crystal & space group & functional & remark & hole mass (harmonic mean over directions) [m_e] \\
\hline
NiCa$_{4}$Se$_{5}$ & R-3m, No. 166 & DFT-PBEsol & doubtful & 0.698 \\